{"formula": "TaRe2S4Se2", "sg": "#156", "xc": "rev-vdW-DF2", "mean atomic volume [Å³ per atom]": 20.0}